Simulation summary

Within r2SCAN on HSE06 geometries, an O–N defect pair (O<sub>N</sub>–N<sub>O</sub>) in sinoite (Si<sub>2</sub>N<sub>2</sub>O) (charge -1, spin 1/2, about C1 symmetry, nucleus: N with 2 Si at 1.61 to 1.62 Å, part of the defect, 4.41 Å from the atom with the most spin) (remark: this charge is never the stable one) is found to have an e²Qq/h (¹⁴N) of 0.84 MHz and a net spin within the atom's Voronoi cell of 0.002 electrons.

The reaction Ga(CH3)3(g) → Ga(CH3)2* + CH3* (dissociative adsorption; Ga(CH3)2 goes to the Sb atom and CH3 to the Ga atom) at two bonded surface atoms (bare Ga and bare Sb) on unpassivated clean GaSb(110) surface (1.58 nm² cell) was studied in transition-state theory on ωB97M-V//r2SCAN+rVV10 (remark: r2SCAN+rVV10 missed its lab check on barriers), where its log10 of the reaction rate per free site in s⁻¹ from the gas at 1 Torr and 400 °C equals 3.6, its log10 of the reaction rate per free site in s⁻¹ from the gas at 1 Torr and 550 °C equals 2.8, its log10 of the reaction rate per free site in s⁻¹ from the gas at 1 Torr and 700 °C equals 2.3, its log10 of the rate coefficient in s⁻¹ for crossing the barrier out of the adsorbed state at 400 °C equals 10.5, its log10 of the rate coefficient in s⁻¹ for crossing the barrier out of the adsorbed state at 550 °C equals 10.7 and its log10 of the rate coefficient in s⁻¹ for crossing the barrier out of the adsorbed state at 700 °C equals 10.9.

Vacancy-assisted diffusion of substitutional Au on W sites in W (path: the lowest for long-range travel) was studied in r2SCAN (remark: the same calculation in PBEsol missed its lab check), where its lowest principal value of the elastic dipole difference, saddle point minus orientation-averaged ground state (positive = expansive) equals -3.1 eV, its intermediate principal component of the activation elastic dipole, saddle point minus orientation-averaged ground state (positive if it expands the crystal) equals 2.9 eV and its largest principal value of the saddle-point elastic dipole tensor relative to the orientationally averaged ground-state dipole tensor (positive for lattice expansion) equals 6.8 eV.

Within DD-r2SCAN, a H–vacancy defect pair (H<sub>i</sub>–V<sub>C</sub>) in cubic diamond (C) (net spin 2 μB at charge -1 and 1 μB at charge -2) (remark: such barriers missed their lab check, and real ones can be far lower) is found to have a Marcus electron-capture barrier, q = -1 of 1.30 eV.

Within r2SCAN, a regular Si-Si bond with added O near the interface of SiO<sub>2</sub> on Si(001) (0.2 Å into the amorphous SiO2 from interface 2) (remark: one site in one model; not checked against measurements) is found to have a binding energy of O relative to a free O atom (positive if bound), charge state 0 before and after binding of 7.04 eV, an O binding energy with respect to the isolated atom, Fermi energy at the valence-band edge of Si (positive if binding is favourable) of 7.04 eV, a BE relative to gas-phase atomic O (E<sub>F</sub> = (E<sub>C</sub> + E<sub>V</sub>)/2 of Si, positive = favorable binding) of 7.04 eV and an oxygen binding energy referenced to the free atom for a Fermi level at the silicon conduction band edge (positive when bound) of 7.04 eV.

A Ga atom (bonded to 4 O; 3.18 Å from the defect) at an O vacancy holding one H (charge -1; as H on metal; the missing O was bonded to 1 In and 2 Ga; nearest metals Ga at 1.4 Å, Ga at 1.6 Å, In at 2.4 Å, Ga at 2.9 Å and Ga at 3.4 Å) in In-Ga-O in the amorphous phase (In:Ga at. ratio 1:5) was studied in LAK on r2SCAN geometries (remark: such values missed their lab check; a learned potential made the glass; metals trap two of the electrons, and in HSE06 such forms are almost never as stable as charge +1), where its nuclear quadrupole coupling constant C_Q of ⁷¹Ga equals -22.1 MHz.

gaseous MgCp(iPr) (name: (cyclopentadienyl)(isopropyl)magnesium) was studied in binary-encounter-Bethe (BEB) theory on Hartree-Fock orbitals with an ωB97M-V threshold (remark: this method missed its lab check), where its peak electron-impact TICS equals 22.1 Å².

A C atom (bonded to 3 H and C; C-C 1.52 Å) of intact adsorbed Ru(EtCp)2 on clean Mo(110) (coverage 0.89 per nm²) was studied in r2SCAN ΔSCF on r2SCAN+rVV10 geometries (remark: its lab check passed, but had no case like this; partly dissociated, with a bond stretched by over 18%), where its binding energy of the C 1s photoemission line (zero at the Fermi level, calibrated using one measured line) equals 284.97 eV.

An O atom (bonded to 4 Zn; 3.04 Å from the defect) at interstitial H (charge -1; as H on metal; nearest metals Zn at 1.7 Å, Zn at 1.7 Å, Ga at 2.9 Å, Zn at 3.2 Å and Zn at 3.2 Å) in Ga-Zn-O in the amorphous phase (Ga:Zn at. ratio 1:5) was studied in HSE06 on r2SCAN geometries (remark: such values missed their lab check; a learned potential made the glass; usually not the lowest form at this charge), where its nuclear quadrupole coupling constant C_Q of ¹⁷O equals 2.55 MHz.

Within r2SCAN, substitutional yttrium on an tantalum site in a-Ta<sub>50</sub>N<sub>32</sub>O<sub>18</sub> (mean over sites) (remark: a learned potential made the glass) is found to have a net Bader charge of Y of 1.70 e, a V<sub>B</sub>(Y) of 12.3 Å^3, a magnetic moment of Y of 0 μ_B and a nearest-neighbour distance from Y of 2.21 angstrom.

Within transition-state theory on rev-vdW-DF2//r2SCAN+rVV10, the reaction N-H* + SiH3(NiPr2) → N-SiH3* + HNiPr2 (first ligand exchange) on amorphous Si3N4 with 4.3 NH2 and 4.3 NH per nm² (1.16 nm² cell) (remark: r2SCAN+rVV10 missed its lab check on barriers; its edge-sharing tetrahedra may be unusually reactive; one patch of a glass that a learned potential made) is found to have a common logarithm of the rate coefficient in s⁻¹ for reaction from the adsorbed state at T = 100 °C of -1.5, a common logarithm of the rate coefficient in s⁻¹ for reaction from the adsorbed state at T = 200 °C of 1.4, a common logarithm of the rate coefficient in s⁻¹ for reaction from the adsorbed state at T = 300 °C of 3.4 and a common logarithm of the rate coefficient in s⁻¹ for reaction from the adsorbed state at T = 400 °C of 4.7.

Within DD-PBE0 on r2SCAN+rVV10 geometries, PbTiO<sub>3</sub> perovskite ((110) film at +2% biaxial strain, space group P1) (remark: not checked against measurements) is found to have a theoretical energy band gap of 3.1 eV.

Within RPBE//rev-vdW-DF2, the reaction ZrCpCl3(g) + 2 [AlCl3]2(g) + 13/2 H2(g) → ZrAl3(s) + AlCl3(g) + CpH(g) + 12 HCl(g) (remark: this method missed its lab check, putting depositions too far uphill) is found to have an E<sub>elec</sub>(products) − E<sub>elec</sub>(reactants) of 13.86 eV, a thermodynamic driving force as ΔG of reaction at 200 °C, each gas at 1 bar of 10.62 eV, a thermodynamic driving force as ΔG of reaction at 300 °C, each gas at 1 bar of 9.95 eV and a thermodynamic driving force as ΔG of reaction at 400 °C, each gas at 1 bar of 9.30 eV.

An O atom (bonded to 1 In and 3 Ga; 3.90 Å from the defect) at interstitial H (charge +1; as a hydroxyl; nearest metals Ga at 2.4 Å, In at 2.6 Å, In at 2.6 Å, In at 2.7 Å and In at 2.9 Å) in In-Ga-O in the amorphous phase (In:Ga at. ratio 1:1) was studied in LAK on r2SCAN geometries (remark: such values missed their lab check; a learned potential made the glass), where its nuclear quadrupole coupling constant C_Q of ¹⁷O equals 3.23 MHz.

Within HSE06-D3(BJ)//r2SCAN+rVV10, the reaction Hf* + 4 F* + 3 iPrOH(g) → Hf vacancy + HfF(OiPr)3(g) + 3 HF(g) at a top Hf atom (originally bonded to 6 F) on (100) HfF<sub>4</sub> surface (1.52 nm² cell) (remark: r2SCAN+rVV10 missed its lab check on which materials etch) is found to have a total reaction energy per atom removed of 4.26 eV.

Within LDA, a parallel bilayer of CaI2 in AbC AbC stacking (sites lettered from the bottom, anions in capitals) (remark: not checked against measurements) is found to have an interlayer spacing d (between the facing atomic planes) of 3.249 angstrom, an interlayer shear mode of rigid layers of 14.2 cm-1 and a LB mode frequency (rigid-layer approximation) of 26.9 cm-1.

Within r2SCAN, cleavage on the (001) plane of TiO2 [P42/mnm] (rutile-type structure, cut between atomic planes 1.48 Å apart, with Ti and O outermost on both sides) is found to have a traction at a rigid opening displacement of 0.15 Å of 24.4 GPa, a traction at a rigid opening displacement of 0.3 Å of 36.3 GPa, a traction at a rigid opening displacement of 0.45 Å of 40.2 GPa, a traction at a rigid opening displacement of 0.49 Å of 40.4 GPa, a traction at a rigid opening displacement of 0.6 Å of 39.4 GPa and a traction at a rigid opening displacement of 0.8 Å of 34.9 GPa.

A Ca–B defect pair (Ca<sub>Ga</sub>–B<sub>Ga</sub>) in GaN (net spin 1 μB at charge 0 and 0 μB at charge -1) was studied in DD-r2SCAN (remark: from an extrapolated curve; such barriers missed their lab check, and real ones can be far lower), where its classical barrier to hole trapping by the defect in charge state -1, from configuration-coordinate curves equals 0.17 eV.

Vacancy-mediated migration of Cr in Ti<sub>5</sub>Si<sub>3</sub> [P6<sub>3</sub>/mcm] (on Ti's site, paired with a vacancy of Ti) was studied in PBEsol on r2SCAN geometries, where its μ(Cr) at the transition state equals 2.32 μ_B.

A Zr–As defect pair (Zr<sub>Si</sub>–As<sub>Si</sub>) in quartz (SiO<sub>2</sub>) [P3<sub>2</sub>21] (net spin 0 μB at charge +1 and 1 μB at charge 0) was studied in HSE06 (remark: one charge is never the lowest (negative U); other motions may carry the capture; one vibration describes it poorly; such barriers missed their lab check, and real ones can be far lower), where its Marcus electron-capture barrier, q = +1 equals 0.04 eV.

An O atom (bonded to 4 In; 2.25 Å from the defect) at an O vacancy (charge 0; the missing O was bonded to 3 In; nearest metals In at 1.6 Å, In at 1.7 Å, In at 2.0 Å and In at 3.8 Å) in In-Zn-O in the amorphous phase (In:Zn at. ratio 5:1) was studied in LAK on r2SCAN geometries (remark: such values missed their lab check; a learned potential made the glass), where its nuclear quadrupole coupling constant C_Q of ¹⁷O equals -1.88 MHz.

Within LAK ΔSCF on r2SCAN geometries, an In atom (with a share of the trapped electrons; neighbours O at 2.14, 2.18, 2.21 and 2.33 Å; nearest metal In at 2.94 Å; 1.91 Å from the defect) at an O vacancy (charge 0; the missing O was bonded to 2 In and 1 Zn; nearest metals In at 1.5 Å, In at 1.9 Å, Zn at 2.1 Å, Zn at 3.6 Å and In at 3.6 Å) in amorphous In-Zn oxide (In:Zn = 2:1) (remark: not checked against measurements; a learned potential made the glass; includes a lasting rearrangement of the glass) is found to have an In 3d XPS binding energy shift vs. the mean over In atoms in the defect-free film of -0.49 eV.

W in place of one Mo atom 2.4 Å below the Si-terminated hexagonal MoSi2(10-11) surface was studied in rev-vdW-DF2, where its r(W–nearest Mo) equals 3.10 angstrom.

H_i in a-In-Ga-Mg-O (In:Ga:Mg = 1:1:1) (154-atom sample no. 4, Fermi level at the conduction band minimum, against ½H2) was studied in HSE06 (remark: a learned potential made the glass; not checked against measurements), where its minimum formation energy among the sites for charge +1 equals -0.81 eV, its most-stable-site formation energy (charge -1, only hydridic H counted at -1) equals 0.39 eV and its formation energy E<sub>f</sub> at the most favorable site for OH with two neighboring trapped electrons at charge -1 equals -0.30 eV.

germanium (space group Fd-3m) with a substitutional vanadium concentration of 1.4×10²¹ atoms/cm³ (3.12 at.%) (periodic array of neutral dopants, at the undoped r2SCAN lattice, no spin-orbit coupling, conduction band edge taken at L) was studied in HSE06 on r2SCAN geometries (remark: not checked against measurements), where its energy of the Γ valley above the CBM (undoped) equals -0.047 eV, its doping-induced change in the conduction valley offset E<sub>Γ</sub> − E<sub>c</sub> equals 0.098 eV and its energy separation of the Δ valley at 0.81 ΓX from the conduction band edge in the undoped material equals 0.323 eV.

Within ωB97M-V//ωB97X-D3(BJ), the gas-phase protolysis TaHCl4 + H2 → TaH2Cl3 + HCl (remark: this method missed its lab check on transition metals' reaction enthalpies) is found to have a 298 K reaction enthalpy of 129.4 kJ/mol, a ΔG<sub>rxn</sub> (100 °C, 1 bar) of 119.2 kJ/mol, a ΔG<sub>rxn</sub> (200 °C, 1 bar) of 116.7 kJ/mol, a ΔG<sub>rxn</sub> (300 °C, 1 bar) of 114.4 kJ/mol and a ΔG<sub>rxn</sub> (400 °C, 1 bar) of 112.3 kJ/mol.

Within ωB97M-V/SMD//B3LYP-D4, the aqueous cleavage of the Ga-O bond of GaF2(H2O)-OGa(OH)2(H2O) (a cluster model of Ga2O3) by acid hydrolysis with H3O⁺ (3 further explicit waters, etchant at 1 mol/L, hydrolysis) (remark: this method missed its lab check; the metal has fewer neighbors than in many solids, so may react far more easily than its film; the metal may hold too few waters; ωB97M-V's barriers on metals are below measured ones; forms with a further bridge, which can be much lower, were left out) is found to have an activation free energy at 25 °C (largest rise from the reactants or any earlier minimum) of 48.2 kJ/mol and a common logarithm of the transition-state theory (TST) rate per bond per second in 1 molar etchant at 25 °C of 4.3.

A Cl atom (bonded to 4 Cu of the surface) of reacted HCl (split into Cl (on Cu) and H (on Cu)) on clean Cu(100) (coverage 0.99 per nm²) was studied in PBEsol ΔSCF on r2SCAN+rVV10 geometries (remark: other products may be lower), where its binding energy of the Cl 2p3/2 photoemission line (zero at the Fermi level, calibrated using one measured line) equals 198.74 eV.

Within PBEsol on HSE06 geometries, Li on Zn's site next to Zn on Ga's site in InGaZnO4 [P2/m] (Ga and Zn ordered in rows, charge +1, spin 3/2, about C1 symmetry, nucleus: In with 6 O at 2.15 to 2.24 Å, 4.45 Å from the atom with the most spin) is found to have a C<sub>Q</sub>(¹¹⁵In) of 181 MHz and a net spin within the atom's Voronoi cell of 0.000 electrons.

a Si dangling bond (backed by three Si) near the interface of Al2O3 on Si(001) (0.5 Å into the Si from interface 2, the lower (001) face of Si against Al2O3, total charge 0, reaction: Si-H + HF → Si-F + H2) was studied in HISS (remark: one path at one site in one model; not checked against measurements), where its energy of the initial state with respect to a lone neutral passivated site and a free HF molecule equals -0.04 eV, its energy of the activated complex (ref. charge-neutral passivated site alone and free HF) equals 1.48 eV, its energy of the final state with respect to the neutral passivated site alone and a free HF molecule equals -0.60 eV and its ΔE of reaction, isolated reactants to isolated products equals -0.91 eV.

Within r2SCAN, Cu substituting for Ta in rocksalt TaC [Fm-3m] (remark: not checked against measurements) is found to have a lowest principal elastic dipole moment (positive sign: defect expands the lattice) of -1.1 eV, a P<sub>2</sub>, elastic dipole tensor eigenvalue with P<sub>1</sub> ≤ P<sub>2</sub> ≤ P<sub>3</sub> (positive for expansion) of -1.1 eV and a highest principal component of the elastic dipole tensor, P<sub>max</sub> (positive for expansion of the host) of -0.2 eV.

Within RPBE on r2SCAN+rVV10 geometries, tetragonal (P4mm) PbTiO<sub>3</sub>(001) sandwiched between short-circuited Al(001) electrodes (16 cation planes thick, ending in TiO2 below and PbO above, fcc Al strained to fit the film, abrupt single-domain model, at the top electrode) (remark: the same calculation in r2SCAN+rVV10 missed its lab check; carriers spilled into the film in r2SCAN+rVV10, so barriers and fields reflect a pinned band edge, not the interface; an electrode reconstructed; sensitive to the k-mesh; includes any change in the interface's bonding) is found to have a switching-induced shift of the electron injection barrier (P away from minus toward the electrode) of -0.02 eV.